PBE predicts that Na2S4WZr [P-6m2] (+1.5% biaxial strain in (11-20), no Poisson relaxation) has a calculated E_gap of 0.0 eV.
Stillinger-Weber (force field) predicts that ordered Hg0.5Zn0.5Te [R3m] (+3% isotropic strain within the (0001) plane) (remark: without LO-TO splitting) has a highest-frequency Γ mode without LO–TO splitting of 258 1/cm.
PBEsol predicts that ordered Hf0.25Zr0.75S2 [P1] has a hole eff. mass (directional harmonic avg.) of 0.430 mₑ.
PET-OMat-S (machine-learned potential) gives ordered Ba0.5Sr0.5Hf0.5Ti0.5O3 [F-43m] (+3.6% isotropic strain within the (110) plane) an E_strain of 26.42 meV atom⁻¹ and a mean in-plane stress (negative in compression) of 7.584 GPa.